First-principles data

When intermetallic SrMgPdSn2 [I-4m2] is calculated with r2SCAN, the average imaginary part of the interband relative permittivity (800–2500 nm) is 19.
When intermetallic Hf2Rh3In [P-3m1] is calculated with r2SCAN, the average imaginary part of the interband relative permittivity (800–2500 nm) is 24.
When Y3Ga3Si2 (yttrium gallium silicide) [Cmcm] is calculated with r2SCAN, the average imaginary part of the interband relative permittivity (800–2500 nm) is 31.
We ran r2SCAN on CaMg2Au4In [R-3m] and found that its average imaginary part of the interband relative permittivity (800–2500 nm) is 46.
We ran r2SCAN on intermetallic SrAgInSn2 [I-4m2] and found that its average imaginary part of the interband relative permittivity (800–2500 nm) is 28.
When La2Rh4Ga3Al [P-4m2] is calculated with r2SCAN, the average imaginary part of the interband relative permittivity (800–2500 nm) is 40.
When intermetallic Rh4Zn2InGa [P4/mmm] is calculated with r2SCAN, the average imaginary part of the interband relative permittivity (800–2500 nm) is 15.
We ran r2SCAN+rVV10 on NiPdNbTe3 (nickel palladium niobium telluride) [P2_1/m] and found that its average imaginary part of the interband relative permittivity (800–2500 nm) is 14.
We ran r2SCAN on Ti4CuSnC2 (titanium copper tin carbide) [P-6m2] and found that its average imaginary part of the interband relative permittivity (800–2500 nm) is 33.
When intermetallic Ti5InAl4 [P4/mmm] is calculated with r2SCAN, the average imaginary part of the interband relative permittivity (800–2500 nm) is 28.
We ran r2SCAN on intermetallic Ru4RhGa5 [P4/mmm] and found that its average imaginary part of the interband relative permittivity (800–2500 nm) is 13.
We ran r2SCAN on Pd5Zn [C2/m] and found that its average imaginary part of the interband relative permittivity (800–2500 nm) is 49.
We ran r2SCAN on Ca2FeZnN (calcium iron zinc nitride) [P4/mmm] and found that its average imaginary part of the interband relative permittivity (800–2500 nm) is 18.
We ran r2SCAN on intermetallic RuPt4 [R-3m] and found that its average imaginary part of the interband relative permittivity (800–2500 nm) is 92.
When AsSSc2 [P6_3/mmc] is calculated with r2SCAN, the average imaginary part of the interband relative permittivity (800–2500 nm) is 11.
We ran r2SCAN on CaCu2AlSi (calcium copper aluminum silicide) [Imm2] and found that its average imaginary part of the interband relative permittivity (800–2500 nm) is 16.
We ran r2SCAN on Sc4Ni2InGe4 (scandium nickel indium germanide) [C2/m] and found that its average imaginary part of the interband relative permittivity (800–2500 nm) is 29.
When Sr3Rh4Al12 [P63/mmc] is calculated with r2SCAN, the average imaginary part of the interband relative permittivity (800–2500 nm) is 32.
We ran r2SCAN on intermetallic Ca3IrIn3Sn2 [P-62m] and found that its average imaginary part of the interband relative permittivity (800–2500 nm) is 18.
When Y2Rh [Pnma] is calculated with r2SCAN, the average imaginary part of the interband relative permittivity (800–2500 nm) is 30.
When intermetallic Pd6AuAl2 [Fmmm] is calculated with r2SCAN, the average imaginary part of the interband relative permittivity (800–2500 nm) is 27.
When YScPt4Si2 (yttrium scandium platinum silicide) [Amm2] is calculated with r2SCAN, the average imaginary part of the interband relative permittivity (800–2500 nm) is 15.
When Pd3AgB (palladium silver boride) [Amm2] is calculated with r2SCAN, the average imaginary part of the interband relative permittivity (800–2500 nm) is 23.
When BaSn2Sb2 (barium tin antimonide) [I4/mmm] is calculated with r2SCAN+rVV10, the average imaginary part of the interband relative permittivity (800–2500 nm) is 21.
When InSnBi2 [P4/mmm] is calculated with r2SCAN+rVV10, the average imaginary part of the interband relative permittivity (800–2500 nm) is 52.
When Y2TaIr4Ga3 [P-4m2] is calculated with r2SCAN, the average imaginary part of the interband relative permittivity (800–2500 nm) is 32.
We ran r2SCAN on intermetallic Co2CrGa [P4/mmm] and found that its average imaginary part of the interband relative permittivity (800–2500 nm) is 27.
When Sr3IrGe3 (strontium iridium germanide) [Cmcm] is calculated with r2SCAN, the average imaginary part of the interband relative permittivity (800–2500 nm) is 14.
We ran r2SCAN on Hf4ON [P21/c] and found that its average imaginary part of the interband relative permittivity (800–2500 nm) is 27.
We ran r2SCAN on C4SiV16 [C2/m] and found that its average imaginary part of the interband relative permittivity (800–2500 nm) is 52.
When Sb2Sc4SeTe [P2/m] is calculated with r2SCAN, the average imaginary part of the interband relative permittivity (800–2500 nm) is 5.7.
When Ir2Al8Ge (iridium aluminum germanide) [C2/m] is calculated with r2SCAN, the average imaginary part of the interband relative permittivity (800–2500 nm) is 21.